DFT results

trigonal InCuPd₂(112̄0) (P3m1, no. 156), 5.8 Å slab by HSE (remark: doubtful: it includes the strain energy of another functional's geometry) => surface energy 0.87 J/m²
trigonal BeBaPH(112̄0) (P3m1, no. 156), 9.9 Å slab by GGA-PBEsol => surface energy 0.65 J/m²
Mn3Ge (Pm-3m), (311) surface, 4.3 Å film by r²SCAN => density of states within about 0.2 eV of the Fermi level 0.631 states/eV per atom, spin polarisation near the Fermi level -30.38 %
tetragonal CoFeTa₄(100) (I422, no. 97), 9.0 Å slab by HSE => theoretical band gap 0.00 eV
Si5C3 (P3m1), neutral Si-on-C antisite (site 2 of 3), 32-atom cell, Si-rich by optB88-vdW (remark: doubtful: it includes the strain energy of another functional's geometry) => defect formation energy 2.45 eV
monoclinic CaSr₂I₆ (C2/m, no. 12), 2D sheet, 2-layer slab by r2SCAN+D3(BJ) => electron affinity 2.67 eV
orthorhombic Cd₂Sn₄Te₃S₃ (Amm2, no. 38) by optB86b-vdW (remark: doubtful: it includes the strain energy of another functional's geometry) => energy of formation -0.39 eV per atom
tetragonal NiPtW (I4mm, no. 107) by HSE => theoretical band gap 0.00 eV
CaIrSn3 (I4mm), (100) surface, 9.5 Å film by GGA-PBEsol => surface energy 0.71 J/m²
tetragonal Zn₃La₂Ba(110) (P4/mmm, no. 123), 8.0 Å slab by r2SCAN+SOC => density of states within about 0.2 eV of the Fermi level 0.928 states/eV per atom
orthorhombic Au₃YCa₂ (Cmmm, no. 65) by GGA-PBEsol => bulk modulus 67 GPa
orthorhombic Sn₄SrBaO₆ (Amm2, no. 38) by SCAN (remark: doubtful: the cell and its end members may not have kept one structure) => energy of mixing from BaSn2O3 and SrSn2O3 in the Cmcm structure -2.751 meV/atom
orthorhombic SnCuAsS₄ (Imma, no. 74) by PBE0 => theoretical widest gap near the Fermi level 1.289 eV, theoretical gap between filled and empty levels 1.289 eV
PdBaS₂, (110)-oriented slab, ~11 Å thick, outermost Ba replaced by Ca by TASK => ionization potential 4.18 eV
ThIrAl (P-62m) by HSE => theoretical band gap 0.00 eV
HfTi3S8 (R-3m) by HSE (remark: doubtful: it includes the strain energy of another functional's geometry) => energy of mixing from TiS2 and HfS2 in the Fd-3m structure 6.293 meV/atom
orthorhombic Al₅Rh₆Mn (Cmmm, no. 65) by r²SCAN => lattice constant a 4.223 Å, lattice constant b 12.67 Å, lattice constant c 5.981 Å, density 8.377 g/cm³, mean distance to the nearest neighbour 2.569 Å, shortest distance between two atoms 2.560 Å
SnGe4Si7 (Cm), In substituting for Ge (site 3 of 4), 1 in 12 by GGA-PBEsol (remark: doubtful) => substitution energy 0.85 eV
tetragonal AlGa₂CuSr(100) (I4̄m2, no. 119), 10.5 Å slab by HSE => theoretical band gap 0.00 eV
monoclinic AlPt₆Y₂ (C2/m, no. 12) by PET-MAD-S 1.6 (machine-learned potential) => lowest optical phonon at the zone centre (negative if imaginary) 46.95 cm⁻¹
orthorhombic ZnAuNi₂(100) (Pmmn, no. 59), 4.2 Å slab by GGA-PBEsol => surface energy 1.58 J/m²
α-YSF (P4/nmm), Te substituting for S, 1 in 8 by r2SCAN+rVV10 => theoretical widest gap near the Fermi level 1.471 eV, theoretical gap between filled and empty levels 1.471 eV
trigonal BiSnAuPd (P3m1, no. 156) by GGA-PBEsol => energy of formation -0.28 eV per atom
tetragonal InFrO₂ (I4̄2d, no. 122), neutral In monovacancy, 32-atom supercell, referenced to the pure elements by GGA-PBEsol => defect formation energy 8.03 eV